Computed values

Within PBEsol, a sheet of GaSe is found to have a VBM depth below vacuum of 5.88 eV.

Within AM05, a 2D form of SSeW (remark: doubtful) is found to have a VBM depth below vacuum of 5.14 eV.